Calculations on the tetragonal polymorph of Hf0.5Zr0.5O2 (P42/nmc) (polar-phase (011) in-plane lattice, ε_∥ = -1%, this phase in its lowest-energy epitaxial orientation, single quasirandom Hf16Zr16O64 supercell) with DFT-PBEsol (remark: not checked against measurements) yield a minimum pseudocubic lattice parameter of 5.044 Å, an intermediate pseudocubic lattice constant of 5.044 Å and a longest pseudocubic axis of 5.190 Å.

With DFT-r2SCAN, we obtain for monoclinic (P21/c) ZrO2 with Y on 6.25% of the cation sites and compensating vacancies on 1.56% of the O sites, with the dopants filling adjacent cation planes in turn, normal to the polar phase's c axis (stress-free, Zr30Y2O63 cell) a minimum pseudocubic lattice parameter of 5.181 Å, an intermediate pseudocubic lattice constant of 5.231 Å and a longest pseudocubic axis of 5.350 Å.

With DFT (LDA), we obtain for Si-substituted HfO2 (monoclinic, P21/c) with a Si cation fraction of 6.25% (polar-phase (111) in-plane lattice, ε_∥ = -3%, this phase in its lowest-energy epitaxial orientation, single quasirandom Hf30Si2O64 supercell) (remark: not checked against measurements; the monoclinic phase is strongly distorted) a minimum pseudocubic lattice parameter of 4.940 Å, an intermediate pseudocubic lattice constant of 5.067 Å and a longest pseudocubic axis of 5.268 Å.

Calculations on t-Hf0.5Zr0.5O2:In (P42/nmc) with 12.5% In on the cation sublattice and 3.12% charge-compensating V_O on the O sublattice (fully relaxed, single Hf14Zr14In4O62 SQS) with DFT-HSE06 (remark: not checked against measurements; the tetragonal cell is distorted, and is tetragonal only on average) yield a minimum pseudocubic lattice parameter of 5.091 Å, an intermediate pseudocubic lattice constant of 5.116 Å and a longest pseudocubic axis of 5.181 Å.

Calculations on orthorhombic HfO2 (space group Pbca, antipolar) (pinned to the (011) surface mesh of the polar phase at -2% biaxial strain, own lowest-energy film orientation) with DFT-PBEsol (remark: not checked against measurements) yield a minimum pseudocubic lattice parameter of 4.996 Å, an intermediate pseudocubic lattice constant of 5.036 Å and a longest pseudocubic axis of 5.124 Å.

With DFT-PBEsol, we obtain for t-HfO2:La (P42/nmc) with 6.25% La on the cation sublattice and 1.56% charge-compensating V_O on the O sublattice (polar-phase (111) in-plane lattice, ε_∥ = 0%, this phase in its lowest-energy epitaxial orientation, single quasirandom Hf30La2O63 supercell) (remark: not checked against measurements; the tetragonal cell is distorted, and is tetragonal only on average) a minimum pseudocubic lattice parameter of 5.108 Å, an intermediate pseudocubic lattice constant of 5.115 Å and a longest pseudocubic axis of 5.158 Å.

Calculations on tetragonal ZrO2:Ti (P42/nmc, Ti at 12.5% of cations) (fully relaxed, single Zr28Ti4O64 SQS) with r2SCAN+rVV10 (remark: not checked against measurements) yield a minimum pseudocubic lattice parameter of 5.049 Å, an intermediate pseudocubic lattice constant of 5.067 Å and a longest pseudocubic axis of 5.235 Å.

With r2SCAN+rVV10, we obtain for t-HfO2:Sr (P42/nmc) with 9.38% Sr on the cation sublattice and 4.69% charge-compensating V_O on the O sublattice (fully relaxed, single Hf29Sr3O61 SQS) (remark: not checked against measurements; the tetragonal cell is distorted, and is tetragonal only on average) a minimum pseudocubic lattice parameter of 5.101 Å, an intermediate pseudocubic lattice constant of 5.125 Å and a longest pseudocubic axis of 5.152 Å.

With DFT-HSE06, we obtain for tetragonal (P42/nmc) Hf0.5Zr0.5O2 with Eu on 6.25% of the cation sites and compensating vacancies on 1.56% of the O sites (stress-free, one quasi-random Hf15Zr15Eu2O63 cell) (remark: not checked against measurements; the tetragonal cell is distorted, and is tetragonal only on average) a minimum pseudocubic lattice parameter of 5.106 Å, an intermediate pseudocubic lattice constant of 5.110 Å and a longest pseudocubic axis of 5.190 Å.

With r2SCAN+rVV10, we obtain for monoclinic HfO2, space group P21/c, doped with nickel (9.38% of cation sites) and containing 4.69% compensating oxygen vacancies (fully relaxed, single Hf29Ni3O61 SQS) (remark: not checked against measurements) a minimum pseudocubic lattice parameter of 5.107 Å, an intermediate pseudocubic lattice constant of 5.133 Å and a longest pseudocubic axis of 5.276 Å.

With DFT (LDA), we obtain for monoclinic (P21/c) ZrO2 with Nb on 12.5% of the cation sites and N on 6.25% of the anion sites (stress-free, one quasi-random Zr28Nb4O60N4 cell) (remark: not checked against measurements) a minimum pseudocubic lattice parameter of 5.069 Å, an intermediate pseudocubic lattice constant of 5.152 Å and a longest pseudocubic axis of 5.242 Å.

With r2SCAN+rVV10, we obtain for monoclinic ZrO2, space group P21/c, doped with cobalt (3.12% of cation sites) and containing 1.56% compensating oxygen vacancies (fully relaxed, single Zr31CoO63 SQS) (remark: not checked against measurements) a minimum pseudocubic lattice parameter of 5.135 Å, an intermediate pseudocubic lattice constant of 5.217 Å and a longest pseudocubic axis of 5.296 Å.